Computed values

At the r²SCAN+rVV10 level, the reaction O-H* + Sn(dmamp)2 → O-Sn(dmamp)* + Hdmamp (first ligand exchange; dmamp = 1-dimethylamino-2-methyl-2-propoxo) on rutile SnO₂(110), hydroxylated with 4.7 terminal OH/nm² and 4.7 bridging OH/nm² (surface supercell of 1.29 nm²) (remark: crowded by its periodic images; sensitive to the slab's thickness) shows a Bader charge of the reacting H atom at the transition state of 0.61 e, a Bader charge of the reacting Sn atom at the transition state of 2.19 e and a Bader charge of the reacting N atom at the transition state of -1.10 e.
According to r²SCAN+rVV10, the reaction O-H* + Ta(NMe2)5 → O-Ta(NMe2)4* + HNMe2 (first ligand exchange) on hydroxylated wurtzite ZnO(0001) with 5.6 bridging OH/nm² (surface supercell of 1.08 nm²) (remark: the polar slab has an unscreened field) has a Bader charge of the reacting H atom at the transition state of 0.55 e, a Bader charge of the reacting Ta atom at the transition state of 2.77 e and a Bader charge of the reacting N atom at the transition state of -1.18 e.